ordered CdS0.25Se0.25Te0.5 [P3m1] by r2SCAN+D3(BJ) -> volume 30.5 Å³/atom
triclinic AlBr$_{5}$H$_{2}$ [P1, no. 1] by HSE06+D3 -> volume 30.6 Å³/atom
trigonal AlAsGa$_{2}$P$_{2}$ [P3m1, no. 156], under biaxial strain of +2.4% in the (0001) plane by DSH -> calculated band gap 1.95 eV
rhombohedral BiBr$_{6}$K$_{2}$Li [R$\bar{3}$, no. 148], lattice fixed to that of LiK$_{2}$BiCl$_{6}$ by WC -> calculated smallest direct gap 3.287 eV